In5AlSb3As3 (P3m1)
functional: r²SCAN
remark: without LO-TO splitting
ω$_{max}$(Γ): 318 1/cm

Ca$_{3}$MgTe$_{4}$O$_{16}$ (C2, monoclinic)
functional: GGA-PBEsol
conduction-band effective mass: 0.43 m_e

Zr$_{2}$MnIr$_{2}$CuAl$_{2}$ (P-4m2, tetragonal), 33% unlike-species pairs, P-4m2 ordering
functional: PET-OMat-S (machine-learned potential)
energy relative to the P-4m2 ordering with 100% unlike pairs: 79.72 meV per atom

Ni$_{2}$Cu$_{4}$SnBi$_{7}$ (Pm, monoclinic)
functional: r²SCAN
average volume per atom: 22 Å3/atom

Ru$_{5}$Ir (Cmmm, orthorhombic)
functional: GGA-PBEsol
average volume per atom: 13 Å3/atom

Pb$_{2}$CdSnTe$_{4}$ (Cmme, orthorhombic)
functional: HSE06
electronic DOS in a window of about ±0.4 eV centered on the Fermi energy: 0.042 states/eV per atom

Ba$_{2}$CoNaN (P4/mmm, tetragonal)
functional: HSE06
average volume per atom: 25 Å3/atom

K$_{3}$SF (Pm-3m, cubic)
functional: PBEsol+D3(BJ)
average volume per atom: 23 Å3/atom

W$_{3}$Pb (Pm-3n, cubic), (111) biaxial strain, ε = +1%
functional: EAM (force field)
average volume per atom: 19 Å3/atom

In4STe5 (C2/m)
functional: HSE06
remark: doubtful: this method may have relaxed the cell to another structure than the given one
average volume per atom: 32 Å3/atom

ordered Ga$_{0.625}$Al$_{0.375}$Bi (R3m, rhombohedral)
functional: PET-OMAD-S (machine-learned potential)
bulk modulus K: 40 GPa

LaFe$_{4}$Al$_{8}$ (I4/mmm, tetragonal), (001) biaxial strain, ε = -0.75%
functional: GGA-PBEsol
energy relative to the unstrained structure: 1.691 meV per atom
mean in-plane normal stress in the tension-positive convention: -2.308 GPa